We ran r2SCAN on HSE06 geometries on Ag on a lattice site (AgGe) in germanium (Ge) (at the measured lattice, charge -2, spin 1/2, about Cs symmetry, nucleus: Ge with 4 Ge at 2.43 to 2.46 Å, 6.17 Å from the atom with the most spin) (remark: probably depends on the cell's size; sensitive to the k-mesh) and found that its integrated spin magnetization in the atom's Voronoi volume is 0.014 electrons.

We ran HSE06 on a vanadium substitutional on Si in zinc-blende SiGe in F-43m (an ordered alloy, charge -1, spin 1, about Td symmetry, nucleus: V with 4 Ge at 2.47 Å, part of the defect and with the most spin) and found that its integrated spin magnetization in the atom's Voronoi volume is 2.306 electrons, its s-orbital spin population in the atom's PAW sphere is 0.025 electrons and its d contribution to the site's PAW-sphere spin magnetisation is 2.089 electrons.

We ran r2SCAN on HSE06 geometries on a Re substitutional on Si (ReSi) in 4H-carborundum in P6_3mc (4H polytype, charge +2, spin 1/2, on the quasi-cubic site of Si, about C1 symmetry, nucleus: Si with 4 C at 1.86 to 1.92 Å, 3.15 Å from the atom with the most spin, mean of 2 alike) and found that its integrated spin magnetization in the atom's Voronoi volume is 0.015 electrons.

We ran PBEsol on HSE06 geometries on the Cu–Ga complex (Cu(i)–Ga(Al)) in alpha-aluminium oxide in R-3c (charge 0, spin 1/2, about C3 symmetry, nucleus: Al with 6 O at 1.84 to 1.99 Å, 3.35 Å from the atom with the most spin, mean of 3 alike) (remark: this charge is never the stable one) and found that its integrated spin magnetization in the atom's Voronoi volume is 0.002 electrons.

When the Mn–Cd complex (MnGa–CdGa) in gallium(III) nitride (GaN) (charge -1, spin 2, about Cs symmetry, nucleus: Cd with 4 N at 2.17 to 2.22 Å, part of the defect, 3.1 Å from the atom with the most spin) is calculated with DD-PBE0 on HSE06 geometries, the integrated spin magnetization in the atom's Voronoi volume is 0.002 electrons.

We ran r2SCAN on HSE06 geometries on C on O's site next to C on O's site in HfO2 in Pca21 (charge -1, spin 1/2, on the O site with 4 Hf at a mean 2.18 Å and the O site with 4 Hf at a mean 2.18 Å, about C1 symmetry, nucleus: C with 1 C at 1.48 Å and 4 Hf at 2.14 to 2.45 Å, part of the defect, 1.48 Å from the atom with the most spin) (remark: the electron may be partly the host's own) and found that its integrated spin magnetization in the atom's Voronoi volume is 0.200 electrons.

When the N–B complex (NC–BC) in carbon (C) in Fd-3m (charge -1, spin 1/2, about Cs symmetry, nucleus: C with 4 C at 1.53 to 1.54 Å, 3.74 Å from the atom with the most spin, mean of 2 alike) is calculated with r2SCAN on HSE06 geometries, the integrated spin magnetization in the atom's Voronoi volume is 0.010 electrons.

When Au on Si's site next to S on Si's site in diamond cubic Si in Fd-3m (charge 0, spin 1/2, about Cs symmetry, nucleus: Si with 4 Si at 2.36 to 2.37 Å, 3.8 Å from the atom with the most spin, mean of 2 alike) is calculated with DD-PBE0 on HSE06 geometries, the integrated spin magnetization in the atom's Voronoi volume is 0.045 electrons.

When the Ti–La complex (TiHf–LaZr) in hafnium zirconate (HfZrO4) in Pc (polar orthorhombic phase, Hf and Zr in alternate (001) planes, charge -2, spin 1/2, about C1 symmetry, nucleus: Hf with 7 O at 2.04 to 2.23 Å, 3.49 Å from the atom with the most spin) is calculated with HSE06, the integrated spin magnetization in the atom's Voronoi volume is 0.001 electrons and the d contribution to the site's PAW-sphere spin magnetisation is 0.001 electrons.

When Ga on Al's site next to a vacancy of N in wurtzite AlN in P63mc (charge +2, spin 1/2, about Cs symmetry, nucleus: Al with 4 N at 1.87 to 1.92 Å, 6.35 Å from the atom with the most spin, mean of 2 alike) is calculated with r2SCAN on HSE06 geometries, the integrated spin magnetization in the atom's Voronoi volume is 0.003 electrons.

When a Hg substitutional on Si (HgSi) in beta-trisilicon tetranitride (charge +1, spin 3/2, about C1 symmetry, nucleus: Si with 4 N at 1.71 to 1.75 Å, 4.2 Å from the atom with the most spin, mean of 2 alike) is calculated with DD-PBE0 on HSE06 geometries (remark: the ground state is unsure), the integrated spin magnetization in the atom's Voronoi volume is -0.003 electrons.

We ran HSE06 on the F–Ti complex (F(i)–Ti(Zr)) in monoclinic zirconium oxide in P2_1/c (charge -2, spin 1/2, about C1 symmetry, nucleus: Zr with 7 O at 2.03 to 2.33 Å, 3.74 Å from the atom with the most spin) and found that its integrated spin magnetization in the atom's Voronoi volume is 0.005 electrons, its s-orbital spin population in the atom's PAW sphere is 0.001 electrons and its d contribution to the site's PAW-sphere spin magnetisation is 0.003 electrons.